formula, space group, theory, remark, formation enthalpy [eV/atom]
trigonal Al2CuRu3, #164, WC, doubtful: it includes the strain energy of another functional's geometry, -0.24
tetragonal Al3V5, #139, HSE06, doubtful: it includes the strain energy of another functional's geometry, -0.26
monoclinic Pt5Rh2Mo2, #12, PET-MAD-S 1.6 (machine-learned potential), -, -0.28
tetragonal ordered K0.25Rb0.75LiTe, #107, r2SCAN, -, -1.26
Pb5S3Se2, I4/mmm, r2SCAN, -, -0.68
trigonal ordered BaAl0.5Ga1.5O4, #143, LAK, doubtful: it includes the strain energy of another functional's geometry, -2.74
rhombohedral PdPtSi4, #166, PBEsol, -, -0.39
trigonal Zn2Au2YMg, #164, PET-MAD-S 1.6 (machine-learned potential), -, -0.62